Computed values

10^18.5 cm⁻³ Na-doped Cu2O from growth at 900 °C and anion share 1 by our DFT code (r2SCAN) -> acceptor depth 0.145 eV, log₁₀ of the charge carried by compensating defects in e per cm³ 16.23
magnesium-doped c-GaN with a doping level of 10^16 cm⁻³, grown in 10^−1 bar of hydrogen at 1000 °C (anion share 1) and post-annealed at 615 °C by VASP (PBEsol with hybrid band edges) (remark: hydrogen from H2 or its compound with the anion, whichever gives it the lower chemical potential) -> acceptor depth 0.127 eV